Calculated properties

crystal	symmetry	system	theory	remark	result
CuAu-ordered GaAlAs2	P-4m2	Ge on Al's site, an ordered alloy	r2SCAN	this charge state isn't settled	nearest-neighbour Ge–As distance, charge state 0 2.53 Å; displacement of Ge from the lattice site in charge state 0 0.03 Å
the gas-phase dissociative electron attachment e⁻ + SiH3(CF3) → SiH3⁻ + CF3	-	-	r2SCAN-D4//ωB97X-D3(BJ)	not checked against measurements	Eth (thermochemical, 0 K) 2.03 eV
clean molybdenum (110) surface	-	ordered monolayer of the thiol C18H38S (R-SH → RS* + ½ H2, R = octadecyl), coverage 3.58 molecules nm⁻², 1 per surface cell	BEEF-vdW on rev-vdW-DF2 geometries	not checked against measurements	SAM formation energy per molecule vs the unfunctionalized surface and gas-phase precursor (negative if exothermic) -3.43 eV; bare-substrate work function 4.79 eV
Ia-3 phase of In2O3 with tantalum incorporated at 3.12% of its indium sites (9.5×10²⁰ dopants per cm³)	-	uncharged dopants in a regular array, each next to 6 oxygen atoms, r2SCAN lattice as before doping, point symmetry 2 at the dopant, SOC ignored	TASK on r2SCAN geometries	not checked against measurements; another form is close in energy, and other methods may prefer it	rms electron–impurity matrix element times supercell volume at momentum transfer 0.62 Å⁻¹, 1.21 eV from the band edge 28 eV Å³